r2SCAN predicts that CdBiAgSe₃ (P3m1) has a volume of 24 Å³/atom.